{"compound": "alpha-Al₂O₃", "space_group": "R-3c", "system": "carbon replacing oxygen, charge +1, spin 1/2, about C1 symmetry, nucleus: Al with 5 O at 1.81 to 2.06 Å, 2.41 Å from the atom with the most spin", "method": "HSE", "remark": "this charge is never the stable one", "²⁷Al quadrupolar coupling constant [MHz]": 5.86, "ηQ": 0.74, "spin-up minus spin-down electron count in the atom's Voronoi cell [electrons]": 0.040, "s-projected spin magnetization within the atom's PAW sphere [electrons]": 0.001, "Np↑ − Np↓ in the atom's PAW sphere [electrons]": 0.008, "atomic d spin population ρd (PAW sphere) [electrons]": 0.007}
{"compound": "2H-AlN", "system": "oxygen–vacancy complex (O_N–Vac_Al), charge 0, spin 1, about Cs symmetry, nucleus: Al with 4 N at 1.87 to 1.89 Å, 1.87 Å from the atom with the most spin, mean of 2 alike, the higher in isotropic coupling's size of 2 such", "method": "PBEsol on HSE06 geometries", "²⁷Al quadrupolar coupling constant [MHz]": 2.58, "spin-up minus spin-down electron count in the atom's Voronoi cell [electrons]": 0.002}